## 4H-SiC, point defect Bi_C, 2b site, CN = 4 (Si), d_avg = 1.88 Å
DD-RSH-CAM results
remark: this charge state isn't settled
distance from the Bi atom to its nearest neighbour, Si (charge +2): 2.36 Å
displacement of the Bi atom from the lattice site (charge +2): 0.04 Å
distance from the Bi atom to its nearest neighbour, Si (charge 0): 2.36 Å
displacement of the Bi atom from the lattice site (charge 0): 0.03 Å